First-principles data

Within r2SCAN, GaNi3 (space group Pm-3m) is found to have a net moment of 0.24 μB/atom. Experimentally, GaNi3 (Pm-3m) has a saturation moment per atom of 0.122 μB (doped with 1 at.% Fe; printed per Fe atom, magnetization).